{"compound": "Ru(0001), with a quarter layer of O in hcp hollows (2×2)", "system": "etch step HF(g) → F (on 1 Ru) + H (on 1 O) (HF splitting its H-F bond, starting over Ru and O), 1.01 nm² supercell", "method": "rev-vdW-DF2//r²SCAN+rVV10", "remark": "not checked against measurements", "adsorption energy of the reactant in the initial state, negative when bound [eV]": -0.39, "reaction energy relative to the separated reactants [eV]": -0.31}
{"compound": "the gas-phase dissociative ionization e⁻ + RuH(CO)3 → Ru(CO)3⁺ + H + 2 e⁻", "method": "r²SCAN-D4//ωB97X-D3(BJ)", "remark": "not checked against measurements", "thermochemical onset at 0 K [eV]": 10.27}
{"compound": "gas-phase dissociative ionization e⁻ + InMe2(nPr) → InMe(nPr)⁺ + CH3 + 2 e⁻", "method": "PBE0-D3(BJ)//ωB97X-D3(BJ)", "remark": "not checked against measurements", "thermochemical onset at 0 K [eV]": 8.23}
{"compound": "amorphous In-Ga-Zn oxide (In:Ga:Zn = 2:3:1)", "system": "Zn atom (bonded to 5 O; to 6 O without the defect; 2.47 Å from the defect) at interstitial H (charge +1; as a hydroxyl; nearest metals Ga at 2.4 Å, In at 2.4 Å, Zn at 2.5 Å, Ga at 2.6 Å and Ga at 2.9 Å)", "method": "r2SCAN meta-GGA", "remark": "such values missed their lab check; a learned potential made the glass", "⁶⁷Zn quadrupole coupling constant (C_Q) [MHz]": -18.7, "asymmetry parameter of the nuclear quadrupole interaction": 0.85}
{"compound": "an isolated pair of neutral Kr and Tc atoms", "system": "lowest electronic state found, spin-unrestricted", "method": "scalar-relativistic r²SCAN", "number of excess majority-spin electrons at a distance of 0.7 Å": 1, "number of excess majority-spin electrons at a distance of 0.8 Å": 1, "number of excess majority-spin electrons at a distance of 0.9 Å": 1, "number of excess majority-spin electrons at a distance of 1 Å": 3, "number of excess majority-spin electrons at a distance of 1.1 Å": 3, "number of excess majority-spin electrons at a distance of 1.2 Å": 1}
{"compound": "bare copper(111)", "system": "bis(ethylcyclopentadienyl)ruthenium adsorbed on a full inhibitor layer of aniline (bound by aniline → C6H6N* + ½ H2; 5.4 per nm²), A = 1.48 nm², P = 10 Pa", "method": "transition-state theory on r²SCAN+rVV10", "remark": "not checked against measurements; with estimated vibrations", "log10 of the equilibrium fractional coverage by the intact molecule at 250 °C, ignoring reactions": -10.6}
{"compound": "Al3Sc", "space_group": "Pm-3m", "system": "dissolved Li, rich limits set by the pure elements or spontaneous vacancies, ignoring other compounds", "method": "PBEsol on r²SCAN geometries", "remark": "the same calculation in r2SCAN missed its lab check", "Q (V_Al mechanism, equilibrium, Al-rich, from the most stable site) [eV]": 3.23, "equilibrium activation energy Q for diffusion via Al vacancies in the Sc-rich limit, measured from its lowest-energy site [eV]": 2.07}
{"compound": "gaseous NbO(NH2)3", "system": "name: triamidooxoniobium", "method": "r²SCAN-D4//ωB97X-D3(BJ)", "remark": "not checked against measurements", "anion vertical detachment energy [eV]": 0.86}
{"compound": "gas-phase protolysis Ir(acac)(CO)2 + HCl → IrCl(CO)2 + Hacac", "system": "Hacac: acetylacetone (enol), acac: acetylacetonate", "method": "ωB97M-V//ωB97X-D3(BJ)", "remark": "this method missed its lab check on activation energies; the saddle lies below the separated products", "enthalpy barrier at 298 K with respect to the free reactants on the singlet potential energy surface [kJ mol⁻¹]": 66.8}
{"compound": "gas-phase reaction SbH2Br → SbH2 + Br", "method": "PBE0-D3(BJ)", "bond strength as the dissociation enthalpy at T = 298 K [kJ mol⁻¹]": 266.9, "molar reaction entropy Δ_rS_m at 298 K and 1 bar [J/(mol K)]": 119}
{"compound": "pristine GaN(10-10)", "system": "etch step CH2F2(g) → CH2F (on 1 N) + F (on 1 Ga) (CH2F2 breaking its C-F bond), cell area 0.99 nm²", "method": "transition-state theory on r²SCAN+rVV10", "remark": "not checked against measurements", "log₁₀ of the barrier-crossing rate (s⁻¹ per free site) from the gas phase at 250 °C and 1 Torr": -4.6, "log₁₀ of the barrier-crossing rate (s⁻¹ per free site) from the gas phase at 600 °C and 1 Torr": -1.7, "log10 of the rate constant in s⁻¹ for reaction from the adsorbed state at 25 °C": -9.8, "log10 of the rate constant in s⁻¹ for reaction from the adsorbed state at 250 °C": 0.0, "log10 of the rate constant in s⁻¹ for reaction from the adsorbed state at 600 °C": 5.2}
{"compound": "C14 Laves phase CsNa2", "space_group": "P63/mmc, no. 194", "system": "relaxed using the r2SCAN functional", "method": "r²SCAN + Boltzmann transport with a constant relaxation time", "remark": "this method missed its lab check on Hall coefficients for a constant mean free path", "ordinary low-field Hall coefficient RH for B ∥ a at 295 K (negative for electrons) [×10⁻¹⁰ m³/C]": -7.94, "normal Hall coefficient at 295 K in a weak magnetic field parallel to c (negative for n-type conduction) [×10⁻¹⁰ m³/C]": 1.67, "ordinary Hall effect (OHE) coefficient averaged over orientations at 295 K (weak field, negative for electrons) [×10⁻¹⁰ m³/C]": -4.74}